Formula; Case; Method; Remark; Relative Gibbs energy of the post-reaction complex (25 °C, separated reactants as zero) [kJ/mol]
Si–Si scission by aqueous N(CH3)4⁺/OH⁻ in SiH2(OH)-SiH3 (Si cluster model); 3 further explicit waters, etchant at 1 mol/L, its parts already together, associative path; LC-ωPBE-D3(BJ)/SMD//B3LYP-D4; this method missed its lab check; -103.2